First-principles data

pair of bare Ru(0001) and, as its reference, amorphous SiO2 with 4.1 OH/nm², initial uptake of (tert-butylimido)tris(dimethylamido)tantalum after the inhibitor aniline (100 Pa; a full layer wherever it stays), precursor pressure of 10 Pa
functional: transition-state theory on optB88-vdW//r²SCAN+rVV10 (no better than guessing on published processes)
remark: r2SCAN+rVV10 missed its lab check on sticking probabilities; first steps on ideal surfaces, not a film's selectivity; one patch of a glass that a learned potential made; the slab has a lower form; this approach missed its lab check on selectivity; uptake on Ru(0001) is rough
log10 of the relative uptake rate on Ru(0001) versus SiO2 at 150 °C: -4.6
log10 of the relative uptake rate on Ru(0001) versus SiO2 at 250 °C: -5.9
log10 of the relative uptake rate on Ru(0001) versus SiO2 at 350 °C: -6.7